LiH3SO (space group C2/m, monoclinic); MACE-MPA-0+D3(BJ) (machine-learned potential) (remark: doubtful: the cell and its end members may not have kept one structure); LiH3O2–LiH3S2 mixing energy (C2/m endmembers as reference) 98.42 meV/atom
Li3PTe4 (space group Pmn21, orthorhombic); PBEsol (remark: doubtful); electron effective mass m* 0.60 m_0
Al7P5As2 (space group Cm, monoclinic), In_{Al} (site 6 of 7), 1 in 21; r2SCAN+D3(BJ); substitution energy 0.8 eV
W4Mo3 (space group C2/m); HSEsol; calculated band gap 0.0 eV
InGeGaTe3 (space group P3m1, trigonal); LDA; density of states within about 0.4 eV of the Fermi energy 0.381 states/eV per atom
TlFeBr3(0 0 1) surface (space group Pnma, orthorhombic), 15.1 Å film; PBEsol; magnetic moment 0.8 μB/atom
Ta2CSb2 (space group R-3m, rhombohedral); MS-B86bl; density of states within about 0.2 eV of the Fermi energy 0.427 states/eV per atom
Ru4Zn2GaGe (space group P4/mmm, tetragonal); r2SCAN; a-axis lattice constant 4.229 angstrom; c-axis length 5.984 angstrom
Zr5RhZn4(1 1 0) surface (space group P4/mmm, tetragonal), 9.4 Å film; HISS; calculated band gap 0.0 eV
Pt5InBi (space group P4/mmm, tetragonal), neutral V_{In}, 28-atom cell, from the pure elements; r2SCAN; E_form 2.6 eV
RbAgInCl6(1 0 0) surface (space group C2, monoclinic), 13.8 Å film; LDA; E_vac − E_CBM 6.3 eV
LiNbO2 (space group P63/mmc), Ag substituting for Nb, 1 in 8; HSE06 (remark: doubtful); calculated largest energy gap near the Fermi level 0.552 eV
ZrTi7Se8 (space group Cm, monoclinic); r2SCAN (remark: doubtful: the cells may differ in a second way, such as a distortion that only some of them made, so their differences needn't come from the stated change); TiSe–ZrSe mixing energy (Pnma endmembers as reference) 8.358 meV/atom
MgAg2Cu (space group I4/mmm), (100) surface, 4.0 Å film; HSE03; calculated band gap 0.0 eV
SrRhGe2Si (space group I4mm, tetragonal); HSE06; density of states within about 0.4 eV of the Fermi energy 0.309 states/eV per atom
Sr5Al5Sn (space group P-6m2, hexagonal), neutral B_{i}, 44-atom cell; r2SCAN; density of states within about 0.4 eV of the Fermi energy 0.325 states/eV per atom
La2Sc2Sb2P (space group I4/mmm), (100) surface, 9.6 Å film; PBEsol; calculated band gap 0.0 eV
W7MoN8 (space group P2, monoclinic), neutral Mo_{W} (site 3 of 4), 32-atom cell; r2SCAN; density of states within about 0.4 eV of the Fermi energy 0.500 states/eV per atom
Zr2I5Br (space group Amm2, orthorhombic); HSE06+D3(BJ); calculated band gap 0.7 eV
RbMgBi(1 0 0) surface (space group P4/nmm, tetragonal), 9.9 Å film; HSE06; calculated E_g^dir 0.920 eV
SrPb3Cu2O6 (space group C2); HSE12 (remark: doubtful: the cells may be in different spin or electronic states, so their differences needn't come from the stated change); calculated band gap 2.2 eV
W2MnB2 (space group P4/mbm, tetragonal); PBEsol+DMFT (remark: not the ground state); long-time d-shell moment in the paramagnet (maximum over sites) 1.838 μB; maximum equal-time d-shell moment 2.479 μB
HfZr2Pd (space group P4/mmm, tetragonal), neutral V_{Hf}, 32-atom cell, from the pure elements; vdW-DF-cx (remark: doubtful: it includes the strain energy of another functional's geometry); E_form 3.3 eV
Ta3Mo(0 1 0) surface (space group Immm, orthorhombic), 6.9 Å film; r2SCAN+SOC (remark: doubtful: it includes the strain energy of another functional's geometry); surface energy γ 2.8 J/m²
KLiTlSb(11-20) surface (space group R3m, rhombohedral), 4.7 Å film; r2SCAN; E_vac − E_CBM 2.7 eV
RhPSe (space group P213), (001) surface, 11.6 Å film; r2SCAN; mean nearest-neighbour distance 2.299 angstrom; film thickness measured between the outermost atomic centers 10.18 angstrom; shortest interatomic distance d_min 2.251 angstrom
CsScS2 (space group R-3m, rhombohedral), Pb_{Sc}, 1 in 7; HSE06; calculated largest energy gap near the Fermi level 1.629 eV; calculated energy separation between the highest filled and lowest empty states 0.508 eV; total spin magnetic moment of the cell 1 μB; largest local magnetic moment (spin contribution) 0.167 μB
SrCaSi (space group P31m), neutral N interstitial, 27-atom cell; B1WC; total spin magnetic moment of the cell 1 μB; largest local magnetic moment (spin contribution) 0.020 μB
AlNbO4 (space group P2/c); r2SCAN; calculated largest energy gap near the Fermi level 3.700 eV; calculated energy separation between the highest filled and lowest empty states 3.700 eV
BaIrCu(1 0 0) surface (space group C2/m, monoclinic), 10.6 Å film; r2SCAN+SOC; work function 2.4 eV
strontium carbonate(1 1 0) surface (space group Ama2, orthorhombic), 10.7 Å film; r2SCAN+D4; calculated E_g^dir 5.045 eV
BeZn4S3Te2 (space group R3m), (11-20) surface, 5.9 Å film; HSE06; calculated band gap 2.5 eV